| compound | symmetry | functional | shear modulus G [GPa] | Young's modulus (Y) [GPa] |
|---|---|---|---|---|
| UCo2Ga | P21/m, no. 11 | r2SCAN | 53 | 135 |
| Fe3Pt4Ag | P4/mmm | r2SCAN | 68 | 184 |
| TiVW2 | Immm, no. 71 | r2SCAN | 75 | 200 |
| VTeI | I-4m2, no. 119 | r2SCAN | 17 | 43 |
| FeCo4Ni8 | I4/m | r2SCAN | 106 | 273 |
| FeTa3S6 | P6322, no. 182 | r2SCAN | 61 | 149 |
| Sc2OsSn | P4/mmm, no. 123 | r2SCAN | 46 | 119 |
| Ti3In2 | P4/m, no. 83 | r2SCAN | 50 | 129 |
| D019 yttrium trialuminide | P63/mmc, no. 194 | r2SCAN | 45 | 112 |
| ZnTiNb2O8 | P2, no. 3 | r2SCAN | 67 | 180 |
| Nd4AsTe3 | Cmmm, no. 65 | r2SCAN+rVV10 | 34 | 87 |
| MgCdSeS | P3m1 | r2SCAN+rVV10 | 17 | 45 |
| Y4Al4O11 | P1, no. 1 | r2SCAN+rVV10 | 116 | 288 |
| RbBaMn4As4 | P4/mmm, no. 123 | r2SCAN | 22 | 55 |
| Lu2CdO4 | Pnma, no. 62 | r2SCAN | 46 | 116 |
| In2Ta3Cl9 | C2/m, no. 12 | r2SCAN | 5 | 14 |
| Ba6BiP3 | Pmn21, no. 31 | r2SCAN+rVV10 | 11 | 30 |
| Ga4V2O9 | C2/c, no. 15 | r2SCAN+U | 93 | 246 |
| RbCd4Bi3 | P4/mmm, no. 123 | r2SCAN | 8 | 21 |
| RbZn(SO4)Cl | P21/c, no. 14 | r2SCAN | 11 | 29 |
| Co9Ge4B2 | I-42m, no. 121 | r2SCAN | 94 | 244 |
| Mn2Co3Si | P63/mmc | r2SCAN | 84 | 216 |
| CaSnSe2 | P4/mmm, no. 123 | r2SCAN+rVV10 | 31 | 79 |
| Ca4Te3S | P4/mmm | r2SCAN+rVV10 | 30 | 73 |
| NiAs-type IrSb | - | PBEsol | 63 | 170 |
| K2NaCuF6 elpasolite | - | r2SCAN+U | 31 | 78 |
| HfZr5N4 | C2/m | r2SCAN | 95 | 245 |
| NdCoGa5 | P4/mmm, no. 123 | r2SCAN | 60 | 148 |
| dicalcium hexaborate | P21/c, no. 14 | r2SCAN | 64 | 157 |
| SrTi(AsO4)2 | C2/m, no. 12 | r2SCAN | 45 | 108 |
| Gd3Ni7B2 | P63/mmc, no. 194 | r2SCAN | 70 | 180 |
| Ag2Al2Te3Se | C2 | r2SCAN+rVV10 | 17 | 46 |